Calculated properties

crystal	space group	case	method	remark	result
ordered Hf0.5Zr0.5O2	#7	Y–F complex (Y_Hf–F_O), polar orthorhombic phase, Hf and Zr in alternate (001) planes, charge +1, spin 1/2, on the O site with 2 Hf and 1 Zr at a mean 2.11 Å, about C1 symmetry, nucleus: Zr with 7 O at 2.05 to 2.24 Å, 2.17 Å from the atom with the most spin	HSE06	a lower, rearranged state exists; the isotropic part is numerically unsure by about 3 MHz; the isotropic part lacks core polarization	⁹¹Zr Fermi contact term A_iso 11.8 MHz
O vacancy capturing one H in amorphous In-Zn-O (In:Zn = 2:1)	-	site-averaged	HISS + transition-state theory with r²SCAN prefactors	a learned potential made the glass; not checked against measurements; in r2SCAN it would probably ionise first at some sites	log10 k_hop(250 °C) in s⁻¹, minimum-Ea H migration between metal cations, defect charge +1 0.8
V_O near the a-ZrO2/a-Al2O3 interface	-	z = 5.4 Å into amorphous ZrO2, with z = 0 at interface 1	HSE06	one site in one model; the glass itself may hold the carrier; a lower structure may be missing; this method missed its lab check	thermodynamic transition level ε(+2/0) relative to the valence band maximum of amorphous ZrO2 4.11 eV
CH3OH adsorbed on the Al/Ru termination of RuAl(110)	-	-	r²SCAN+rVV10//rev-vdW-DF2	the same calculation in rev-vdW-DF2 missed its lab check on binding energies; the slab's lower magnetic state isn't used	ΔG_ads (harmonic approximation, 200 °C, 10 Pa) 0.36 eV; ΔG_ads (harmonic approximation, 300 °C, 10 Pa) 0.59 eV; ΔG_ads (harmonic approximation, 400 °C, 10 Pa) 0.82 eV
oxidation of the Si–Sn linkage in the SiGeSn model compound SiH3–SnH3 with AcOOH in H2O	-	1 M etchant, +3 explicit H2O, multi-step oxidation	ωB97M-V/SMD//B3LYP-D4	this method missed its lab check	ΔG‡ at 25 °C (maximum rise in G from the reactants or any prior minimum) 101.6 kJ mol⁻¹; log₁₀(k_TST/s⁻¹) per bond (25 °C, [etchant] = 1 M) -5.0; per-bond log_10(k_TST/L mol⁻¹ s⁻¹) at 25 °C in the dilute limit -5.0
amorphous mixed oxide of indium, gallium and zinc in the atomic proportions 1:3:6	-	Ga atom (neighbours O at 1.82, 1.85 and 1.90 Å; H at 1.64 Å; nearest metal Ga at 3.03 Å; 1.64 Å from the defect) at an O vacancy holding one H (charge -1; as H on metal; the missing O was bonded to 1 Ga and 2 Zn; nearest metals Ga at 1.8 Å, Zn at 1.9 Å, Zn at 2.5 Å, Ga at 2.9 Å and Zn at 3.4 Å)	HSE06 ΔSCF on r²SCAN geometries	not checked against measurements; a learned potential made the glass; it may ionize in a larger cell; metals trap two of the electrons, and in HSE06 such forms are almost never as stable as charge +1; without the cell's charged background, about 0.2 eV higher per unit of positive charge	Ga 2p BE shift vs. mean Ga BE of the defect-free film -0.19 eV
hydroxyl-terminated α-Al2O3(0001) at a bridging OH coverage of 15.3 nm⁻²	-	C atom (in C4FeO4; bonded to O and Fe; C-O 1.15 Å, C-Fe 1.79 Å; one of 2 alike) of the adsorbed product of the step Fe(CO)5 → Fe(CO)4* + CO, adsorption density 0.73 nm⁻²	r²SCAN ΔSCF on r²SCAN+rVV10 geometries	its lab check passed, but had no case like this; the product may have lower forms; less sure, as electrons probably drifted into a level that the hole pulls down	C 1s binding energy (referenced to the vacuum level of the adsorbate-free surface, calibrated to one measured line) 291.79 eV
amorphous In-Ga oxide (In:Ga = 3:1)	-	O atom (bonded to 2 In and 1 Ga; 2.66 Å from the defect) at interstitial H (charge +1; as a hydroxyl; nearest metals Ga at 2.2 Å, In at 2.6 Å, In at 2.6 Å, In at 2.7 Å and In at 2.7 Å)	HSE06 on r²SCAN geometries	such values missed their lab check; a learned potential made the glass	C_Q(¹⁷O) 4.69 MHz
ZnGaInO4	#10	Zn–W complex (Zn_Ga–W_In), cation-ordered model, 6-fold O-coordinated In site, mean neighbour distance 2.19 Å, spin moment 0 μB at charge +2 and 1 μB at charge +1	DD-r²SCAN	-	(2+/+) CTL above the VBM 2.81 eV; (2+/+) CTL below the CBM 1.27 eV
zincite (ZnO)	-	Ce at the Zn position, +2 charge state, excluding phonon scattering by free carriers, isotropic average	r²SCAN + T-matrix and Boltzmann transport	this method missed its lab check on dopants that give free carriers; the defect's scattering is probably a little low	n_defect for a 10% reduction in κL at room temperature 4.5e+18 cm^-3; n_defect for a 50% reduction in κL at room temperature 8.3e+19 cm^-3
amorphous In-Ga-Zn oxide (In:Ga:Zn = 1:4:1)	-	O atom (bonded to 2 In and 1 Ga; 4.00 Å from the defect) at an O vacancy (charge 0; the missing O was bonded to 3 Ga; nearest metals Ga at 2.2 Å, Ga at 2.3 Å, Ga at 2.3 Å, Zn at 2.8 Å and Ga at 3.1 Å)	r²SCAN	such values missed their lab check; a learned potential made the glass; includes a lasting rearrangement of the glass	C_Q(¹⁷O) 5.41 MHz; quadrupolar asymmetry 0.24
amorphous mixed oxide of indium, gallium and zinc in the atomic proportions 5:1:6	-	O atom (bonded to 1 In and 3 Zn; 3.37 Å from the defect) at an O vacancy holding one H (charge -1; as H on metal; the missing O was bonded to 3 In and 1 Zn; nearest metals Zn at 1.7 Å, In at 1.9 Å, In at 2.7 Å, Zn at 3.1 Å and In at 3.2 Å)	r²SCAN	not checked against measurements; a learned potential made the glass; metals trap two of the electrons, and in HSE06 such forms are almost never as stable as charge +1; without the cell's charged background, about 0.2 eV higher per unit of positive charge; with the core hole its sign may differ	initial-state O 1s core-level shift (CLS) from the mean O binding energy in the defect-free film -0.01 eV; initial-state O 1s core-level binding energy shift relative to the same atom in the defect-free structure 0.14 eV
InN (P63mc) with Se on 2.78% of the N sites (8.9×10²⁰ cm⁻³)	-	periodic array of neutral dopants, at the undoped r2SCAN lattice, no spin-orbit coupling	r²SCAN	the same calculation in HSE06 missed its lab check	height of the Fermi level above the valence band top 1.659 eV; blue shift of the absorption edge 1.750 eV; electron optical mass 0.426 m0; intraband plasma frequency 1.70 eV
amorphous mixed oxide of indium, gallium and zinc in the atomic proportions 2:1:1	-	O atom (bonded to 1 In, 1 Ga and 1 Zn; 1.80 Å from the defect) at interstitial H (charge +1; as a hydroxyl; nearest metals Zn at 2.5 Å, In at 2.5 Å, Ga at 2.7 Å, In at 2.7 Å and In at 2.9 Å)	r²SCAN	not checked against measurements; a learned potential made the glass; includes a lasting rearrangement of the glass; without the cell's charged background, about 0.2 eV higher per unit of positive charge; with the core hole its sign may differ	initial-state O 1s core-level shift (CLS) from the mean O binding energy in the defect-free film -0.01 eV; initial-state O 1s core-level binding energy shift relative to the same atom in the defect-free structure 0.33 eV
monoclinic ZrO2	#14	In at the Zr position, charge +1, spin 1, about C1 symmetry, nucleus: O with 2 Zr at 2.17 to 2.32 Å and 1 In at 2.21 Å, with the most spin	r²SCAN on HSE06 geometries	a lower, rearranged state exists	e²qQ/h for ¹⁷O -11.9 MHz; spin-up minus spin-down electron count in the atom's Voronoi cell 0.747 electrons
TaN	#189	B interstitial, a further low-energy defect structure, host N dislodged to an off-lattice position by B taking its site, 5 Ta and 1 N around the B atom, which lies 0.06 Å from the closest ideal N site	r²SCAN+rVV10 on rescaled r²SCAN geometries	not checked against measurements	relative energy above the r2SCAN lowest-energy site, where B has 1 N nearest neighbors and host N atoms are relaxed off their lattice sites, no ZPE 0.06 eV